{"compound": "amorphous InGaZnO4 of low density (4.75 g/cm³)", "system": "Ga atom (bonded to 4 O; 2.32 Å from the defect) at interstitial H (charge -1; as a hydroxyl; nearest metals Zn at 2.3 Å, Ga at 2.3 Å, In at 2.6 Å, In at 2.8 Å and In at 2.8 Å)", "method": "r²SCAN", "remark": "such values missed their lab check; a learned potential made the glass; it may ionize in a larger cell; metals trap two of the electrons, and in HSE06 such forms are almost never as stable as charge +1; includes a lasting rearrangement of the glass", "quadrupole coupling C_Q of ⁷¹Ga [MHz]": 12.6, "field-gradient asymmetry η": 0.62}